Calculated properties

Q: What does rev-vdW-DF2 give for CH<sub>2</sub>OH on Cl-precovered Rh(111) (7.0 Cl/nm²) (periodic surface cell of 1.01 square nanometres)?
A: The d<sub>min</sub>(C–Rh), adsorbate C to surface Rh is 2.09 Å, the d<sub>min</sub>(O–Rh), adsorbate O to surface Rh is 2.16 Å, the C–H bond length in the adsorbate is 1.10 Å, the C–O bond length in the adsorbate is 1.43 Å and the O–H bond length in the adsorbate is 1.00 Å.